| crystal | symmetry | method | result |
|---|---|---|---|
| Pd$_4$Ca$_2$Ge$_3$ | Cmce | r²SCAN | Bader volume averaged over Ca sites 13.2 Å^3; Bader volume averaged over Pd sites 20.4 Å^3; Bader volume averaged over Ge sites 17.9 Å^3 |
| C$_{10}$H$_8$HgI$_2$N$_2$S$_2$ | C2/c | r²SCAN+rVV10 | Bader volume averaged over N sites 14.5 Å^3; Bader volume averaged over H sites 6.8 Å^3; Bader volume averaged over Hg sites 24.8 Å^3; Bader volume averaged over C sites 10.4 Å^3; Bader volume averaged over S sites 23.9 Å^3; Bader volume averaged over I sites 52.6 Å^3 |
| Zn$_2$Ba$_4$Si$_{21}$ | Ama2 | r²SCAN | Bader volume averaged over Ba sites 26.0 Å^3; Bader volume averaged over Zn sites 17.1 Å^3; Bader volume averaged over Si sites 20.2 Å^3 |
| Rb2K2ZnAs2 | R-3m | r²SCAN+rVV10 | Bader volume averaged over Rb sites 33.0 Å^3; Bader volume averaged over K sites 26.4 Å^3; Bader volume averaged over Zn sites 27.0 Å^3; Bader volume averaged over As sites 55.0 Å^3 |
| Fe$_2$NaCl$_8$ | C2/m | r²SCAN+U+rVV10 | Bader volume averaged over Na sites 9.2 Å^3; Bader volume averaged over Fe sites 11.2 Å^3; Bader volume averaged over Cl sites 34.0 Å^3 |
| MnCs$_3$F$_6$ | I4/mmm | r²SCAN+U | Bader volume averaged over Cs sites 35.5 Å^3; Bader volume averaged over Mn sites 7.5 Å^3; Bader volume averaged over F sites 16.4 Å^3 |
| Sc$_5$Si$_2$S$_2$ | Cmce | r²SCAN | Bader volume averaged over Sc sites 11.8 Å^3; Bader volume averaged over Si sites 26.0 Å^3; Bader volume averaged over S sites 26.0 Å^3 |
| Al$_3$Au$_2$Sr | C2/m | r²SCAN | Bader volume averaged over Sr sites 18.4 Å^3; Bader volume averaged over Au sites 34.7 Å^3; Bader volume averaged over Al sites 11.4 Å^3 |
| indium tantalate | I4$_1$md | r²SCAN | Bader volume averaged over In sites 11.5 Å^3; Bader volume averaged over Ta sites 9.1 Å^3; Bader volume averaged over O sites 13.3 Å^3 |
| Zr$_6$ZnN$_4$ | Cmcm | r²SCAN | Bader volume averaged over Zn sites 23.0 Å^3; Bader volume averaged over Zr sites 13.8 Å^3; Bader volume averaged over N sites 12.8 Å^3 |
| C8H6N2 | P212121 | r²SCAN+rVV10 | Bader volume averaged over C sites 10.0 Å^3; Bader volume averaged over H sites 6.2 Å^3; Bader volume averaged over N sites 16.7 Å^3 |
| C$_3$H$_{16}$As$_2$N$_2$O$_8$ | C2/c | r²SCAN+rVV10 | Bader volume averaged over C sites 8.1 Å^3; Bader volume averaged over H sites 3.5 Å^3; Bader volume averaged over As sites 8.0 Å^3; Bader volume averaged over O sites 16.7 Å^3; Bader volume averaged over N sites 12.8 Å^3 |
| Pd4AuTe | Cmmm | r²SCAN | Bader volume averaged over Pd sites 15.8 Å^3; Bader volume averaged over Au sites 17.8 Å^3; Bader volume averaged over Te sites 18.9 Å^3 |
| RbAcSe$_2$O$_6$ | Cc | r²SCAN | Bader volume averaged over Rb sites 27.1 Å^3; Bader volume averaged over Ac sites 21.7 Å^3; Bader volume averaged over Se sites 16.5 Å^3; Bader volume averaged over O sites 17.6 Å^3 |
| GaZnV$_4$N$_2$ | P-6m2 | r²SCAN | Bader volume averaged over V sites 9.9 Å^3; Bader volume averaged over Zn sites 16.7 Å^3; Bader volume averaged over Ga sites 17.4 Å^3; Bader volume averaged over N sites 9.6 Å^3 |
| La2Co3CuGe4 | P-4m2 | r²SCAN | Bader volume averaged over La sites 21.1 Å^3; Bader volume averaged over Co sites 14.2 Å^3; Bader volume averaged over Cu sites 14.3 Å^3; Bader volume averaged over Ge sites 19.2 Å^3 |